Simulation summary

With N12, we obtain for RhNi3Ag4 (space group R3m) a density of states within about 0.2 eV of the Fermi level of 1.107 states/eV per atom, a spin polarisation near the Fermi level of -24.17 % and a largest spin moment on one atom of 0.491 μB.

Calculations on LaOSe2Te (space group P4/nmm, no. 129) (+2.25% biaxial strain in the (001) plane) with r2SCAN+rVV10 yield a density of states within about 0.2 eV of the Fermi level of 0.173 states/eV per atom.

With DFT-PBEsol, we obtain for Cl6CsMnV (space group P312, no. 149) a density of states within about 0.2 eV of the Fermi level of 0.772 states/eV per atom, a spin polarisation near the Fermi level of 100 % and a largest spin moment on one atom of 4.352 μB.

Calculations on GaNTi3 (space group Cmcm, no. 63) with HSE12s yield a density of states within about 0.2 eV of the Fermi level of 0.429 states/eV per atom.